{"formula": "orthorhombic Y2ScIn2", "sg": "Immm", "xc": "HSE06 hybrid DFT", "remark": "doubtful: it includes the strain energy of another functional's geometry", "ΔHf [eV/atom]": -0.5}
{"formula": "trigonal GaSb3N3As", "sg": "P3m1", "xc": "DFT (PBEsol)", "ΔHf [eV/atom]": 0.3}
{"formula": "RbK3Na2As2", "sg": "P3m1", "case": "-2% uniaxial strain along [11-20]", "xc": "r2SCAN meta-GGA", "total energy per atom referenced to zero strain [meV per atom]": 1.322, "uniaxial stress (tension positive) [GPa]": -0.644}
{"formula": "rhombohedral ZrTiN2", "sg": "R-3m", "xc": "HSE06 hybrid DFT", "electronic DOS in a window of about ±0.2 eV centered on the Fermi energy [states/eV per atom]": 0.331, "average Fermi velocity [10⁵ m/s]": 8.034}
{"formula": "Pd2Cd3", "sg": "P-3m1", "xc": "PET-OMat-S (machine-learned potential)", "average volume per atom [Å³ per atom]": 20}
{"formula": "trigonal CsTiO6I", "sg": "P312", "xc": "r2SCAN+D3(BJ)", "electron band mass [mₑ]": 0.87}
{"formula": "orthorhombic InVO4", "sg": "Cmcm", "case": "+1.6% uniaxial strain along [100]", "xc": "TASK", "theoretical band gap Eg [eV]": 4.0}
{"formula": "orthorhombic MoW2Rh5", "sg": "Amm2", "xc": "DFT (PBEsol)", "bulk modulus B [GPa]": 313}